DFT results

Within r²SCAN, Mn3CoSi4 (R3) is found to have a computed band-gap energy of 0.00 eV.
Th3Ni13B2 (P6/mmm) was studied in r²SCAN, where its bulk modulus equals 177 GPa.
Within r²SCAN, a neutral gallium vacancy in hexagonal Zr6IrGa2 (P-62m) is found to have a vacancy-induced change in total magnetic moment of 0.00 μ_B.
Within r²SCAN, AcTcGe3 (Pm-3n) is found to have an E_form of -0.42 eV atom⁻¹.
tetragonal KGe4Nb16Te16 (P4/m) was studied in r2SCAN+rVV10, where its net magnetic moment μ equals 0.00 μB per atom.
Within derived from HSE06, and from the study of a defect (r2SCAN, against HSE06's band edges, with one trapped carrier's self-interaction removed), a lithium-on-magnesium substitution in orthorhombic MgGeN2 (Pna2_1) is found to have a depth of the dopant acceptor level from the nearest band edge of 1.01 eV.
cubic BSb (F-43m) was studied in HSE06, where its computed Eg^dir equals 3.54 eV.
rhombohedral Ni5O8 (R-3m) was studied in r2SCAN+U, where its density equals 5.25 g/cc and its energy relative to the most stable decomposition products equals 59 meV/atom.